Computed values

gas-phase reaction SnH3(OtBu) → SnH3(OH) + Me2C=CH2 / transition-state theory on ωB97M-V//PBE0-D3(BJ) (remark: not checked against measurements) / log10[k∞(200 °C)/s⁻¹] -13.2 / log10[k∞(300 °C)/s⁻¹] -8.4 / log10[k∞(400 °C)/s⁻¹] -5.1
H/NiAl(110) with 1.1 H atoms nm⁻² adsorbed on the originally clean surface, reaction 1/2 H2(g) → H(surface), 0.92 nm² cell / RPBE//r2SCAN+rVV10 (remark: r2SCAN+rVV10 missed its lab check) / mean ΔE_rxn from zero up to this coverage -0.17 eV
chlorine-passivated Si(100)-2×1 surface with a single Cl on every dimer atom, surface Si atom (bonded to 3 Si, and to N of the adsorbate; 1.7 Å below the adsorbate-free surface's top heavy atom) beside reacted Zr(NMe2)4 (split into C6H18ClN3Zr (with Cl from the slab, with no bond to the surface) and C2H6N (on Si)), coverage 0.85 per nm² / r2SCAN on r2SCAN+rVV10 geometries (remark: other products may be lower) / initial-state Bader charge of Si (no core hole) 0.88 e / Bader charge of Si with the core hole (hole charge included) -0.29 e
isolated Pd⁰–Pt⁰ atom pair, lowest electronic state found, relative to the separate atoms / scalar-relativistic PBE0 (remark: not checked against measurements) / interatomic potential energy U(r) at r = 0.4 Å 8015.9 eV / interatomic potential energy U(r) at r = 0.45 Å 5559.0 eV / interatomic potential energy U(r) at r = 0.5 Å 3962.8 eV / interatomic potential energy U(r) at r = 0.6 Å 2166.7 eV / interatomic potential energy U(r) at r = 0.7 Å 1243.4 eV / interatomic potential energy U(r) at r = 0.8 Å 724.0 eV
aqueous oxidation of the Si-Si bond of SiH2-SiH2 in the ring SiH2(SiH2)3 (a cluster model of amorphous silicon) by H2O2, 3 further explicit waters, etchant at 1 mol/L, one-step oxidation / r2SCAN-D4/SMD//B3LYP-D4 (remark: this method missed its lab check) / Gibbs free energy of the reactant complex relative to the separated reactants at 25 °C 28.1 kJ/mol / Gibbs energy of the transition state relative to the separated reactants (2 Si-O bonds form, Si-Si breaks, O-O breaks and 3 H transfers, 25 °C) 66.6 kJ/mol / ΔG(separated reactants → product complex) at 25 °C -497.2 kJ/mol
the 180° domain wall on (100) in tetragonal BaTiO3, at -1% biaxial strain across the polar axis / HSE06 on r2SCAN+rVV10 geometries (remark: not checked against measurements) / γDW 16 mJ/m²
Ta(NH)I4* → TaNI4* + H* on the N-terminated ε-TaN(10-11) surface / RPBE//rev-vdW-DF2 (remark: only an estimate, as no saddle converged; further bonds break past the saddle) / forward barrier Ea,fwd, referenced to the adsorbed reactant 0.76 eV
(CH3)3CN adsorbed on Si-terminated tetragonal MoSi2(112) precovered with 7.3 N per nm², 1.24 nm² cell / rev-vdW-DF2 (remark: this method missed its lab check on clean surfaces; the surface itself rearranges; an adsorbed state may be short-lived; the layer has a lower arrangement that the search missed; may include a further rebuilding of the surface) / formation energy (gas-phase references: CH4, NH3, H2) 2.27 eV / change in adsorption energy relative to the clean surface (positive = weaker binding) 0.57 eV
gas-phase reaction GaCl3(NH2Me) → GaCl3 + MeNH2 / a collision-limit estimate on ωB97M(2)//PBE0-D3(BJ) (remark: not checked against measurements) / upper-limit estimate of log10(k∞ / s⁻¹) at T = 200 °C 1.6 / upper-limit estimate of log10(k∞ / s⁻¹) at T = 300 °C 4.4 / upper-limit estimate of log10(k∞ / s⁻¹) at T = 400 °C 6.4
gas-phase dissociative electron attachment e⁻ + SnCl3(NHtBu) → SnCl2(NHtBu)⁻ + Cl / PBE0-D3(BJ)//ωB97X-D3(BJ) (remark: not checked against measurements) / 0 K thermochemical limit for the reaction 0.29 eV
a-In–Ga–Zn–O with cation ratio In:Ga:Zn = 4:2:3, O atom (bonded to 2 In and 1 Ga; 2.85 Å from the defect) at an O vacancy holding one H (charge +1; as H on metal; the missing O was bonded to 3 In and 1 Zn; nearest metals In at 2.1 Å, In at 2.3 Å, Zn at 2.4 Å, In at 2.7 Å and Zn at 3.1 Å) / HSE06 on r2SCAN geometries (remark: such values missed their lab check; a learned potential made the glass) / C_Q(¹⁷O) 4.49 MHz
amorphous HfO2 with 6.7 OH per nm², C atom (bonded to 4 C) of intact adsorbed tBuCOOH, coverage 0.84 per nm² / r2SCAN+rVV10 (remark: one small patch, and a learned potential made the glass; at best metastable, as a reacted form is lower) / shortest C-C bond distance 1.52 Å / longest C-C bond distance 1.54 Å / vertical distance above the highest heavy atom of the adsorbate-free surface 0.4 Å
O/RuAl(110) with 12.0 O atoms nm⁻² adsorbed on the originally clean surface, reaction 1/2 O2(g) → O(surface), 1.00 nm² cell / rev-vdW-DF2//r2SCAN+rVV10 (remark: r2SCAN+rVV10 missed its lab check; a rebuilt layer, which a real surface needn't reach; r2SCAN+rVV10's magnetism here may be an artefact; this coverage is unstable against its neighbours, or a lower structure was missed) / mean ΔE_rxn from zero up to this coverage -3.57 eV / mean ΔE_rxn from 8.0 nm⁻² up to this coverage -3.36 eV
one Re atom on free-standing pristine monolayer 1T-PtSe2, at its deepest site / r2SCAN+rVV10 / distance from the sheet's mid-plane 0.38 Å / Bader effective charge of Re, positive for electron loss 1.05 e / Hirshfeld spin population of Re, N↑ − N↓ 1.71 μB / net spin moment 3 μB / shortest Re-Se distance 2.40 Å / shortest Re-Pt distance 2.46 Å
Fe (bcc) Sigma 19 (116)/[1-10] symmetric tilt boundary / DFT-r2SCAN (remark: not checked against measurements; r2SCAN probably overstates its magnetism) / W_sep (to plain, relaxed crystal faces) 3.65 J/m²
SiHCl3 adsorbed on bare monoclinic ZrO2(-111), coverage 0.75 per nm², intact / r2SCAN+rVV10 (remark: not checked against measurements; at best metastable, as a reacted form is lower in r2SCAN+rVV10) / adsorption energy, defined as E(adsorbate/surface) − E(surface) − E(free adsorbate) -1.54 eV